Simulation summary

Formula  Symmetry  System  Functional  Remark  Result
added Y atom in a-Ru50Ta50  -  starting positions at the largest voids, after relaxation, mean over sites  r2SCAN meta-GGA  not checked against measurements; a learned potential made the glass  solution energy referenced to bulk Y 0.98 eV; formation energy of the saddle-point configuration of the lowest-barrier hop, with μ_Y = E(bulk Y) 2.99 eV
InGaZnO4 (amorphous, quench rate = 270 K/ps)  -  O atom (bonded to 2 In and 1 Zn; 3.43 Å from the defect) at interstitial H (charge -1; as H on metal; nearest metals Zn at 1.7 Å, Zn at 1.7 Å, Zn at 2.4 Å, Zn at 2.5 Å and Zn at 3.0 Å)  r2SCAN meta-GGA  not checked against measurements; a learned potential made the glass; usually not the lowest form at this charge; without the cell's charged background, about 0.2 eV higher per unit of positive charge; with the core hole its sign may differ  initial-state O 1s binding energy relative to the average for oxygen in the defect-free film -0.46 eV; O 1s binding energy shift in the initial-state approximation, relative to the same atom without the defect 0.04 eV
NH2/NH-terminated β-Si3N4(0001) with 6.0 NH2 nm⁻² and 6.0 NH nm⁻²  -  Si atom (in Cl2H2NSi; bonded to N and 2 Cl, and to N of the surface) of the adsorbed product of the step N-SiCl3* + NH3 → N-SiCl2(NH2)* + HCl (earlier: SiCl4 binds at N-H and loses Cl as HCl), θ = 0.67 nm⁻²  r2SCAN ΔSCF on r2SCAN+rVV10 geometries  not checked against measurements; the product may have lower forms  Si 2p3/2 binding energy shift relative to Si bonded to 4 Cl in gas-phase SiCl4 -3.76 eV; Si 2p3/2 initial-state shift vs. Si bound to 4 Cl in SiCl4(g) -2.88 eV; electronic relaxation part of the silicon 2p3/2 XPS shift, referenced to Si attached to 4 Cl in SiCl4 vapour -0.88 eV
Ti_Si at the CoSi2(111)/β-Si3N4(0001) coincidence interface (Si-terminated CoSi2)  -  areal solute density 1/0.49 nm⁻², commensurate 4:1 surface cells, θ = 0°, ε(Si3N4) = -1.2%, -1.2%  DFT (PBEsol)  not checked against measurements; an idealized interface, with no sites tried inside the Si3N4  minimum segregation energy over all sites, relative to a substitutional site in bulk CoSi2 (negative if bound) -0.19 eV
NO overlayer on Pt(111)  -  slab area 1.29 × 10⁻¹⁴ cm² per cell  harmonic free energies on optB88-vdW//rev-vdW-DF2  rough, and ignores reactions  steady coverage at thermodynamic equilibrium under 10 Pa NO at 200 °C 9.3 per nm²; steady coverage at thermodynamic equilibrium under 10 Pa NO at 300 °C 4.7 per nm²; steady coverage at thermodynamic equilibrium under 10 Pa NO at 400 °C 2.3 per nm²
rhodium monosilicide (RhSi)  Pnma, #62  freestanding 0.75-nm-diameter nanowire oriented along the [010] direction, 10 atoms per unit cell, composition Rh5Si5, T = 300 K, transport along the wire axis  RPBE on rescaled r2SCAN geometries  not checked against measurements; functionals differ widely on its moments; its moments gain little, and may vanish with more k-points  ballistic Landauer conductance 3.84 G₀; ballistic conductance per unit area 0.659 ×10¹⁵ S/m²; ratio of ballistic conductance per cross-sectional area to that of the bulk 1.80; (σ/τ)/(σ/τ)_bulk at equal constant τ 1.24
gas-phase reaction In(NHtBu)3 → In(NHtBu)2 + NHtBu  -  -  a collision-limit estimate on ωB97M-V//PBE0-D3(BJ)  not checked against measurements  upper limit of log10 k∞ (k∞ in s⁻¹) at 200 °C -10.4; upper limit of log10 k∞ (k∞ in s⁻¹) at 300 °C -5.0; upper limit of log10 k∞ (k∞ in s⁻¹) at 400 °C -1.2
bare Mo(110)  -  reaction Hf(NMe2)4 → C8H23HfN4* + H* (by C-H scission; Hf(NMe2)4 = tetrakis(dimethylamido)hafnium) at a full inhibitor layer of bis(dimethylamino)dimethylsilane (bound by SiMe2(NMe2)2 → SiC6H17N2* + ½ H2; 2.0 per nm²), 1.54 nm² cell  r2SCAN+rVV10  an unconfirmed saddle; the inhibitors move aside, over an unknown barrier  reacting C···H separation at the transition state 1.86 Å; reacting H···Mo separation at the transition state 2.15 Å; reacting C···Mo separation at the transition state 3.29 Å
YAu2Si2  I4/mmm, #139  -  r2SCAN+SOC + Boltzmann transport  the same calculation in r2SCAN missed its lab check  ρa(673 K), phonon-limited 47.3 μΩ cm; phonon-limited electrical resistivity along c at 673 K 45.0 μΩ cm; direction-averaged phonon-limited resistivity at 673 K 46.5 μΩ cm
amorphous 1:2:1 indium-gallium-zinc oxide  -  O atom (bonded to 1 In and 2 Ga; 3.58 Å from the defect) at an O vacancy holding two H (charge +2; as one H on metal and a hydroxyl; the missing O was bonded to 1 Ga and 3 Zn; nearest metals Zn at 1.8 Å, Zn at 1.9 Å, Zn at 2.1 Å, Ga at 2.4 Å and In at 3.4 Å)  r2SCAN meta-GGA  not checked against measurements; a learned potential made the glass; without the cell's charged background, about 0.2 eV higher per unit of positive charge; with the core hole its sign may differ  initial-state O 1s binding energy relative to the average for oxygen in the defect-free film 0.23 eV; O 1s binding energy shift in the initial-state approximation, relative to the same atom without the defect 0.52 eV
amorphous HfO2 film surface with an areal OH density of 6.7/nm²  -  HfI4 adsorbed on a full inhibitor layer of ethanol (bound by EtOH + OH* → C2H5O* + H2O; 5.9 per nm²), less one molecule per cell,, 1.19 nm² of surface per supercell  transition-state theory on ωB97M-V//r2SCAN+rVV10  not checked against measurements; one patch of a glass that a learned potential made; with estimated vibrations  Arrhenius desorption activation energy of the intact molecule at 250 °C 0.82 eV; log10 of the first-order rate constant for molecular desorption in s⁻¹ at 150 °C 8.0; log10 of the first-order rate constant for molecular desorption in s⁻¹ at 250 °C 9.9; log10 of the first-order rate constant for molecular desorption in s⁻¹ at 350 °C 11.2
SiC  P63mc  Ga on Si's site at the Si core of the basal 90° Shockley partial, 4H polytype, Burgers vector 1/3⟨1-100⟩, line along ⟨11-20⟩, glide plane (0001), core structure: glide set, with the double-period reconstruction, one defect per 12.3 Å of line  HSE06 on r2SCAN geometries  the same calculation in r2SCAN missed its lab check in Si  binding energy to the dislocation (positive = attractive) at a Fermi level 0.6 eV above the VBM 2.01 eV; binding energy to the dislocation (positive = attractive) at a Fermi level 2.91 eV above the VBM 0.57 eV
gas-phase reaction SiMe3(NC4H8) + HF → SiMe3F + pyrrolidine  -  NC4H8: pyrrolidino  CCSD(T)//PBE0-D3(BJ)  not checked against measurements  enthalpy of reaction at 298 K -85.9 kJ/mol
added Mo atom in a-SiO2  -  charge state +1, EF at midgap, averaged over the lowest-energy site of each cell  DD-PBE0 on r2SCAN geometries  not checked against measurements; a learned potential made the glass; this method may prefer other sites  dissolution energy with respect to a free Mo atom -1.65 eV
dimerized Si0.5Ge0.5(100)-(2×1) with all dimer atoms singly capped by chlorine  -  etch step (*Ge)(*Si)GeCl2 + HCl(g) → (*Si)GeCl3 + *GeH (HCl breaking the Ge-Ge back bond; once the site has reacted with 1 HCl), at the Ge that starts bonded to Cl at 2.17, Cl at 2.18, Si at 2.41 and Ge at 2.45 Å, whose 2.45 Å bond breaks, 1.22 nm² cell  RPBE//r2SCAN+rVV10  r2SCAN+rVV10 missed its lab check on barriers; includes the strain of a crowded layer; one random arrangement of the alloy  ΔE‡ relative to the adsorbed reactants 2.08 eV; TS energy relative to isolated reactants 2.16 eV; ΔE‡_rev 1.39 eV; overall energy barrier (largest rise from any state to a later one) 2.16 eV
N on O's site in amorphous In-Ga-Zn oxide (In:Ga:Zn = 3:1:1)  -  -  DD-PBE0  a learned potential made the glass; not checked against measurements, and a related check on crystals missed  standard deviation across sites of the reaction energy ΔE for V_O (q = 0) + ½N2 → filled vacancy (q = -1) at EF = E_CBM 0.60 eV